[r2SCAN] ZrTaMo₄ [Cmmm, no. 65], [010]–[001] shear strain: +3.6%: mean distance to the closest neighbouring atom = 2.708 Å, shortest Ta–neighbor distance in the first coordination shell = 2.802 Å, largest Ta–ligand distance in the first coordination shell = 3.210 Å
[r2SCAN] LaPb [Pm-3m, no. 221], constrained to the LaIn lattice: mean distance to the closest neighbouring atom = 3.428 Å, ⟨d⟩ from the Pb site to its 8 NNs = 3.428 Å
[r2SCAN] Y₃CuAg₂Sn₃ [P-62m, no. 189], constrained to the Y₃CuAg₂Al₃ lattice: mean distance to the closest neighbouring atom = 2.780 Å, ⟨d⟩ from the Sn site to its 6 NNs = 2.891 Å
[r2SCAN] Nb₄Ge₃ [I4/mmm, no. 139], constrained to the Nb₄Sn₃ lattice: mean distance to the closest neighbouring atom = 2.863 Å, average distance from the Ge site to the atoms in its nearest-neighbour shell = 3.134 Å